First-principles data

HSEsol predicts that the (001) surface of Zr2MoGe6 (C222) (20.6 Å film) has an E_vac − EF of 3.55 eV.
HISS predicts that the Mn6FeCo5 (001) surface (No. 71) (5.9 Å film) (remark: doubtful) has an E_vac − EF of 3.80 eV.
optB88-vdW predicts that the (11-20) surface of WCo (R-3m) (4.0 Å film) has an E_vac − EF of 3.73 eV.
PBEsol predicts that the La4AgAl (110) surface (No. 123) (10.9 Å film) has an E_vac − EF of 3.17 eV.